First-principles data

Task: estimate the PET-OMat-S (machine-learned potential) result for NaLiFe2F6 in Amm2 (-2% uniaxial strain along [001]) (remark: doubtful: it relaxed to a cell whose proportions differ from the given one's by over 8%).
Answer: V/N 11.7 Å³ per atom

Q: What does SevenNet-0 (machine-learned potential) give for ordered LiTa₀.₅Nb₀.₅O₃ in C2 ((100)-plane biaxial strain: +1%)?
A: The V/N is 12.7 Å³ per atom.

Q: What does SevenNet-l3i5 (machine-learned potential) give for Al₆Cu₂AgCo in P3m1 (uniaxially strained by +1.6% along [0001])?
A: The E_strain is 1.119 meV per atom and the uniaxial tensile stress (negative in compression) is 1.409 GPa.

Task: estimate the rev-vdW-DF2 result for AlCoBi₂O₆ in Pmm2 (remark: not the ground state).
Answer: cell length a 3.682 angstrom, lattice parameter b 7.380 angstrom, c lattice constant 4.687 angstrom, density ρ 7.821 g cm⁻³ and mean nearest-neighbor separation 1.931 angstrom

Task: estimate the PW91 result for ordered Ga₀.₅Al₀.₅N in P4/mmm (uniaxially strained by -1% along [001]).
Answer: computed lowest direct band-gap energy E_dir 1.908 eV

Q: What does DFT-PBE give for In₃P₂As in Imm2 (uniaxially strained by +3% along [100]) (remark: doubtful: the gap is so narrow that the bands may be crossed or inverted)?
A: The computed E_g is 0.04 eV.

Q: What does DFT-PBEsol give for a sheet of MoReS3Se (+0.75% uniaxial strain along a shortest lattice vector)?
A: The in-plane strain perpendicular to the loading direction is -0.081 %.

Task: estimate the rVV10 result for ordered SnTe₀.₅Se₀.₅ in Pmc2₁ (lattice parameters set to Ge₂TeSe values).
Answer: mean nearest-neighbor separation 2.838 angstrom and mean bond length between the Sn site and its 3 nearest neighbours 2.893 angstrom

Q: What does DFT-r2SCAN give for V₂Ti₃Si₃ in P6₃/mcm?
A: The N(E) within ~0.4 eV of E_F is 0.623 states/eV per atom.

Task: estimate the DFT-PBE result for Al₂FeLa₃O₉ in P4/mmm (uniaxially strained by -3% along [001]).
Answer: average transverse strain 0.855 %

Q: What does DFT-PBE give for FeNaO₂ in C2/m?
A: The mean bond length between the Fe site and its 6 nearest neighbours is 2.064 angstrom.

Task: estimate the MACE-MPA-0 (machine-learned potential) result for ordered Ba₀.₅Sr₀.₅Hf₀.₅Ti₀.₅O₃ in Pmmm.
Answer: V/N 13.6 Å³ per atom

Q: What does DFT-PBE give for antifluorite Mg₂Ge in Fm3̄m (2 GPa)?
A: The V/N is 22.1 Å³ per atom.

Task: estimate the PBE+D3(BJ) result for K₃TeF in Pm3̄m ((001)-plane biaxial strain: +2.4%).
Answer: m_h* (harmonic average over directions) 0.674 m_e, E_strain 5.246 meV per atom and average in-plane stress (σ_xx + σ_yy)/2 (tensile > 0) 1.142 GPa

Task: estimate the DFT-PBE result for Na2MnCoAs2 in P-4m2 (remark: doubtful).
Answer: formation enthalpy -0.35 eV per atom

Q: What does DFT-PBE give for Ta₃HfC₂N₂ in P3m1 (-2.4% strain along [0001], no Poisson relaxation)?
A: The mean nearest-neighbor separation is 2.247 angstrom, the shortest bond length from C to its first coordination sphere is 2.214 angstrom and the maximum first-shell bond length around carbon is 2.282 angstrom.